{"compound": "rhombohedral Rb2YGaCl6", "space_group": "R-3", "method": "r2SCAN+rVV10", "energy spacing of the two uppermost valence bands [eV]": 1.59}
{"compound": "tetragonal C8H24FeN2Se10Sn4", "space_group": "I-4", "system": "119Sn Mössbauer spectrum", "method": "r2SCAN+rVV10", "isomeric shift of Sn referred to CaSnO3 or SnO2 [mm/s]": 1.62, "quadrupole splitting ΔEQ of Sn [mm/s]": 0.59, "principal EFG component Vzz at the Sn site [×10²¹ V/m²]": -6.96, "ηQ(Sn)": 0.29}
{"compound": "orthorhombic Sc5HfIr6", "space_group": "Immm", "method": "DFT-r2SCAN", "occupation n_3d per Sc atom": 1.8, "occupied Sc 3d band center relative to the Fermi level [eV]": -3.26, "occupation n_5d per Hf atom": 3.0, "occupied Hf 5d band center relative to the Fermi level [eV]": -3.79, "occupation n_5d per Ir atom": 8.1, "occupied Ir 5d band center relative to the Fermi level [eV]": -3.37}
{"compound": "Rb2MgVBr6", "space_group": "R-3m", "method": "r2SCAN+U+rVV10", "occupation n_4p per Rb atom": 6.0, "rubidium 4p band centre (filled states only, valence band top at zero) [eV]": -10.62, "occupation n_3d per V atom": 3.7, "vanadium 3d band centre (filled states only, valence band top at zero) [eV]": -0.89, "occupation n_4p per Br atom": 5.7, "bromine 4p band centre (filled states only, valence band top at zero) [eV]": -2.75}
{"compound": "orthorhombic HfTiFe", "space_group": "Imma", "method": "DFT-r2SCAN", "formation energy from the elements [eV/atom]": -0.13}
{"compound": "orthorhombic La3Ir2Cu2Ge4", "space_group": "Immm", "method": "DFT-r2SCAN", "reflectivity for light of wavelength 450 nm [%]": 42, "reflectivity for light of wavelength 550 nm [%]": 45, "reflectivity for light of wavelength 633 nm [%]": 47, "reflectivity for light of wavelength 650 nm [%]": 47}
{"compound": "monoclinic MgCoMn3O8", "space_group": "C2/m", "method": "r2SCAN+U", "mass per unit volume [g/cc]": 4.45}
{"compound": "Ca6Ni2Au", "space_group": "Immm", "method": "DFT-r2SCAN", "mean atoms-in-molecules (AIM) basin volume for Ca [Å^3]": 18.3, "mean atoms-in-molecules (AIM) basin volume for Ni [Å^3]": 34.7, "mean atoms-in-molecules (AIM) basin volume for Au [Å^3]": 53.3}
{"compound": "ZnMn3O7·3H2O", "space_group": "R-3", "method": "r2SCAN+U+rVV10", "occupation n_3d per Zn atom": 9.9, "zinc 3d band centre (filled states only, valence band top at zero) [eV]": -3.94, "occupation n_3d per Mn atom": 4.8, "manganese 3d band centre (filled states only, valence band top at zero) [eV]": -3.94, "occupation n_2p per O atom": 5.0, "oxygen 2p band centre (filled states only, valence band top at zero) [eV]": -3.32}
{"compound": "La4FeSn8", "space_group": "Pmm2", "method": "DFT-r2SCAN", "occupation n_5s per Sn atom": 1.4, "occupied Sn 5s band center relative to the Fermi level [eV]": -7.07, "occupation n_5p per Sn atom": 2.6, "occupied Sn 5p band center relative to the Fermi level [eV]": -2.13}
{"compound": "hexagonal YMoGe3", "space_group": "P6_3/mmc", "method": "DFT-r2SCAN", "principal EFG component Vzz at the Ge site [×10²¹ V/m²]": 4.00, "ηQ(Ge)": 0.30, "Ge quadrupolar coupling magnitude [MHz]": 18.9, "highest Ge NQR frequency [MHz]": 3.13}
{"compound": "rhombohedral calcium hafnate (CaHfO3)", "space_group": "R-3c", "method": "DFT-r2SCAN", "mean atoms-in-molecules (AIM) basin volume for Ca [Å^3]": 12.3, "mean atoms-in-molecules (AIM) basin volume for Hf [Å^3]": 9.7, "mean atoms-in-molecules (AIM) basin volume for O [Å^3]": 14.2}